scattering in proportion to the density of states in r²SCAN with spin-orbit coupling predicts that As2 Hg2 Li1 Na1 (space group P-3m1) (temperature: 300, doping: 20) has a S (n-type, 10²⁰ cm⁻³, 300 K, τ ∝ 1/DOS) of -60 μV/K and a thermoelectric power for 10²⁰ holes/cm³ at room temperature in the DOS scattering model of -37 μV/K.

scattering in proportion to the density of states in r²SCAN with spin-orbit coupling gives NaCaBi (space group P63/mmc) (temperature: 300, doping: 20) a S (n-type, 10²⁰ cm⁻³, 300 K, τ ∝ 1/DOS) of 13 μV/K and a thermoelectric power for 10²⁰ holes/cm³ at room temperature in the DOS scattering model of 15 μV/K.